Simulation summary

| Compound | System | Theory | Remark | Result |
|---|---|---|---|---|
| In-Zn-O in the amorphous phase (In:Zn at. ratio 1:2) | 48 Zn atoms, defect-free, quenched sample 3 | HSE06 on r²SCAN geometries | such values missed their lab check; a learned potential made the glass | mean size of the quadrupole coupling C_Q of ⁶⁷Zn (over all) 20.6 MHz; mean size of the quadrupole coupling C_Q of ⁶⁷Zn (over the 39 bonded to 4 O) 21.1 MHz; mean size of the quadrupole coupling C_Q of ⁶⁷Zn (over the 8 bonded to 5 O) 19.3 MHz |
| a-InGaZnO₄ obtained at a quenching rate of 3 K ps⁻¹ | 24 Zn atoms, defect-free, quenched sample 6 | HSE06 on r²SCAN geometries | such values missed their lab check; a learned potential made the glass | mean size of the quadrupole coupling C_Q of ⁶⁷Zn (over all) 21.6 MHz; mean size of the quadrupole coupling C_Q of ⁶⁷Zn (over the 16 bonded to 4 O) 21.7 MHz; mean size of the quadrupole coupling C_Q of ⁶⁷Zn (over the 7 bonded to 5 O) 16.8 MHz |
| amorphous In-Ga-Zn-O (In:Ga:Zn = 10:1:1) | 6 Zn atoms, defect-free, quenched sample 7 | HSE06 on r²SCAN geometries | such values missed their lab check; a learned potential made the glass | mean size of the quadrupole coupling C_Q of ⁶⁷Zn (over all) 27.8 MHz |
| amorphous In-Ga-Zn-O (In:Ga:Zn = 1:2:1) | defect-free | LAK on r²SCAN geometries | such values missed their lab check; a learned potential made the glass | mean size of the quadrupole coupling C_Q of ⁶⁷Zn (highest of 8 quenched samples) 27.0 MHz; scatter (1σ) of the mean size of the quadrupole coupling C_Q of ⁶⁷Zn (over 8 quenched samples) 2.7 MHz; mean size of the quadrupole coupling C_Q of ⁷¹Ga (mean over 8 quenched samples) 16.4 MHz; mean size of the quadrupole coupling C_Q of ⁷¹Ga (lowest of 8 quenched samples) 14.4 MHz; mean size of the quadrupole coupling C_Q of ⁷¹Ga (highest of 8 quenched samples) 17.7 MHz; scatter (1σ) of the mean size of the quadrupole coupling C_Q of ⁷¹Ga (over 8 quenched samples) 1.2 MHz |